DFT results

We ran r2SCAN on Na11Bi9 (I4/m) and found that its density is 6.23 g/cm3, its energy relative to competing phases is 29 meV atom⁻¹, its cohesion energy is 2.00 eV atom⁻¹ and its D(EF) is 0.31 per eV per atom.
When CdScZrF9 (P3m1, #156) is calculated with r2SCAN, the net magnetization is 0.00 Bohr magnetons per atom.